We ran HSE06 on Na and Ga co-doped wurtzite ZnO (25% and 25% of cation sites, respectively) (stress-free, Zn$_{24}$Na$_{12}$Ga$_{12}$O$_{48}$ SQS supercell, one configuration) (remark: not checked against measurements) and found that its static dielectric constant in the c-plane, strain-clamped is 9.25 and its static dielectric constant along c at fixed strain is 8.85.

We ran r2SCAN+rVV10 on wurtzite AlN with Er on 4.17% of the cation sites (stress-free, one quasi-random Al46Er2N48 cell) and found that its static dielectric constant in the c-plane, strain-clamped is 8.05 and its static dielectric constant along c at fixed strain is 9.55.

We ran r2SCAN on Ca and Zr co-doped wurtzite GaN (8.33% and 8.33% of cation sites, respectively) ((0001) film, -2% biaxial strain, one Ga$_{40}$Ca$_{4}$Zr$_{4}$N$_{48}$ SQS) (remark: not checked against measurements) and found that its static dielectric constant in the c-plane, strain-clamped is 10.21 and its static dielectric constant along c at fixed strain is 12.30.

When Zn and Hf co-doped wurtzite AlN (8.33% and 8.33% of cation sites, respectively) ((0001) film, -3% biaxial strain, one Al$_{40}$Zn$_{4}$Hf$_{4}$N$_{48}$ SQS) is calculated with PBEsol (remark: not checked against measurements), the static dielectric constant in the c-plane, strain-clamped is 8.79 and the static dielectric constant along c at fixed strain is 11.16.

When Mg and Ta co-doped wurtzite GaN (33.3% and 16.7% of cation sites, respectively) (stress-free, Ga$_{24}$Mg$_{16}$Ta$_{8}$N$_{48}$ SQS supercell, one configuration) is calculated with r2SCAN+rVV10 (remark: not checked against measurements), the static dielectric constant in the c-plane, strain-clamped is 10.40 and the static dielectric constant along c at fixed strain is 12.47.

We ran r2SCAN on wurtzite AlN with B on 4.17% of the cation sites and La on 4.17% of the cation sites (stress-free, one quasi-random Al44B2La2N48 cell) and found that its static dielectric constant in the c-plane, strain-clamped is 9.10 and its static dielectric constant along c at fixed strain is 10.63.

We ran r2SCAN on Mg and Zr co-doped wurtzite AlN (12.5% and 12.5% of cation sites, respectively) (stress-free, Al$_{36}$Mg$_{6}$Zr$_{6}$N$_{48}$ SQS supercell, one configuration) and found that its static dielectric constant in the c-plane, strain-clamped is 9.03 and its static dielectric constant along c at fixed strain is 12.74.

We ran HSE06 on Ca and Zr co-doped wurtzite Al$_{0.75}$Sc$_{0.25}$N (8.33% and 8.33% of cation sites, respectively) (stress-free, Al$_{28}$Sc$_{12}$Zr$_{4}$Ca$_{4}$N$_{48}$ SQS supercell, one configuration) and found that its static dielectric constant in the c-plane, strain-clamped is 9.87 and its static dielectric constant along c at fixed strain is 14.47.

When wurtzite BeO with Zn on 4.17% of the cation sites (stress-free, one quasi-random Be46Zn2O48 cell) is calculated with LDA (remark: not checked against measurements), the static dielectric constant in the c-plane, strain-clamped is 6.77, the static dielectric constant along c at fixed strain is 7.50, the optical dielectric constant normal to the c-axis is 3.15 and the ε$_{∞}$ parallel to c is 3.21.

We ran HSE06 on Zn and Sn co-doped wurtzite GaN (16.7% and 16.7% of cation sites, respectively) (stress-free, Ga$_{32}$Zn$_{8}$Sn$_{8}$N$_{48}$ SQS supercell, one configuration) (remark: not checked against measurements) and found that its static dielectric constant in the c-plane, strain-clamped is 10.30 and its static dielectric constant along c at fixed strain is 11.49.

We ran LDA on Mg and Ge co-doped wurtzite GaN (12.5% and 12.5% of cation sites, respectively) (stress-free, Ga$_{36}$Mg$_{6}$Ge$_{6}$N$_{48}$ SQS supercell, one configuration) (remark: not checked against measurements) and found that its static dielectric constant in the c-plane, strain-clamped is 9.90 and its static dielectric constant along c at fixed strain is 10.93.

When wurtzite-type Al$_{0.67}$Sc$_{0.33}$N with lutetium substituted on 2.08% of the cation sites (stress-free, Al$_{31}$Sc$_{16}$LuN$_{48}$ SQS supercell, one configuration) is calculated with LDA, the static dielectric constant in the c-plane, strain-clamped is 9.88 and the static dielectric constant along c at fixed strain is 13.91.